First-principles data

When bis(cyclopentadienyl)ruthenium adsorbed on a full inhibitor layer of acetic acid (bound by AcOH + OH* → C2H3O2* + H2O; 0.7 per nm²) on methylated amorphous SiO2 (a model of SiOCH), with 2.8 Si-CH3 and 1.4 OH per nm² (1.45 nm² cell, gas at 10 Pa) is calculated with transition-state theory on HSE06-D3(BJ)//r2SCAN+rVV10 (remark: not checked against measurements; one patch of a glass that a learned potential made; the slab may have a lower form; with estimated vibrations), the log10 of the fractional coverage of physisorbed or chemisorbed intact molecules in equilibrium with the gas at 250 °C, not counting reactions is -6.9.